Computed values

Task: estimate the r²SCAN+rVV10 result for the potassium cerium scandium selenide K3Ce2ScSe6 (#12).
Answer: electrons per atom (filled shells, K 3p) 6.0, band centre from the valence band top (filled shells, K 3p) -14.48 eV, electrons per atom (filled shells, Ce 5d) 1.7, electrons per atom (filled shells, Ce 4f) 1.2, band centre from the valence band top (filled shells, Ce 4f) -0.25 eV and electrons per atom (filled shells, Sc 3d) 1.5

Q: What does r²SCAN+rVV10 give for RbCaBrCl2 (#99)?
A: The electrons per atom (filled shells, Rb 4p) is 6.0, the band centre from the valence band top (filled shells, Rb 4p) is -9.02 eV, the electrons per atom (filled shells, Br 4p) is 5.8, the band centre from the valence band top (filled shells, Br 4p) is -0.81 eV, the electrons per atom (filled shells, Cl 3p) is 5.8 and the band centre from the valence band top (filled shells, Cl 3p) is -1.26 eV.

Task: estimate the r²SCAN+rVV10 result for C10S2Cl6 (Pc).
Answer: electrons per atom (filled shells, C 2p) 2.8, electrons per atom (filled shells, S 3p) 3.9, band centre from the valence band top (filled shells, S 3p) -4.42 eV, electrons per atom (filled shells, Cl 3p) 5.0 and band centre from the valence band top (filled shells, Cl 3p) -4.26 eV

Q: What does r2SCAN meta-GGA give for the thallium cerium uranium oxide Tl2CeU3O12 (#166)?
A: The electrons per atom (filled shells, O 2p) is 4.5 and the band centre from the valence band top (filled shells, O 2p) is -1.87 eV.

Q: What does r²SCAN+U give for CaLaFeMoO6 (#7)?
A: The electrons per atom (filled shells, Mo 4d) is 3.7, the band centre from the valence band top (filled shells, Mo 4d) is -4.10 eV, the electrons per atom (filled shells, O 2p) is 5.0 and the band centre from the valence band top (filled shells, O 2p) is -3.80 eV.

Task: estimate the r2SCAN meta-GGA result for the Mn-Rh-Ga compound MnRh4Ga3 (#47).
Answer: electrons per atom (filled shells, Ga 4p) 2.1 and band centre from the Fermi level (filled shells, Ga 4p) -4.45 eV

Q: What does r2SCAN meta-GGA give for the barium lanthanum aluminum oxide Ba3LaAl2O8 (#13)?
A: The electrons per atom (filled shells, Ba 5p) is 5.9, the band centre from the valence band top (filled shells, Ba 5p) is -10.60 eV, the electrons per atom (filled shells, La 5d) is 1.3, the band centre from the valence band top (filled shells, La 5d) is -2.04 eV, the electrons per atom (filled shells, La 4f) is 0.3 and the band centre from the valence band top (filled shells, La 4f) is -1.04 eV.

Task: estimate the r²SCAN+rVV10 result for VHTe2 (#160).
Answer: electrons per atom (filled shells, Te 5p) 4.2 and band centre from the valence band top (filled shells, Te 5p) -2.67 eV

Task: estimate the r2SCAN meta-GGA result for the Zr-V-Ga compound ZrVGa (#62).
Answer: electrons per atom (filled shells, Ga 4p) 2.6 and band centre from the Fermi level (filled shells, Ga 4p) -2.24 eV

Q: What does r2SCAN meta-GGA give for AgAs2O6 (#15)?
A: The electrons per atom (filled shells, O 2p) is 4.9 and the band centre from the valence band top (filled shells, O 2p) is -3.42 eV.

Q: What does r2SCAN meta-GGA give for Cs3In(SO4)3 (#161)?
A: The electrons per atom (filled shells, S 3p) is 1.2, the band centre from the valence band top (filled shells, S 3p) is -5.77 eV, the electrons per atom (filled shells, O 2p) is 4.9 and the band centre from the valence band top (filled shells, O 2p) is -2.53 eV.

Q: What does r²SCAN+rVV10 give for Th4GeAsTe2 (P2/m)?
A: The electrons per atom (filled shells, Th 6d) is 2.8, the electrons per atom (filled shells, Th 5f) is 0.5, the band centre from the Fermi level (filled shells, Th 5f) is -1.86 eV, the electrons per atom (filled shells, Ge 4s) is 1.2, the band centre from the Fermi level (filled shells, Ge 4s) is -8.49 eV and the electrons per atom (filled shells, Ge 4p) is 2.9.